DFT results

Within HSE06, TaMg₂N₃ (C2/m, monoclinic) (remark: doubtful: it includes the strain energy of another functional's geometry) is found to have an energy relative to the C2/c structure of -5.67 meV/atom.